DFT results

Within rev-vdW-DF2, monoclinic Nb7P4 (C2/m, no. 12) is found to have a nearest-neighbour Nb-Nb distance of 2.855 angstrom and a minimum Nb-P distance of 2.453 angstrom. the Σ37 (750)[001] symmetric tilt grain boundary in bcc Nb was studied in r²SCAN, where its closest Nb-Nb approach equals 2.57 angstrom.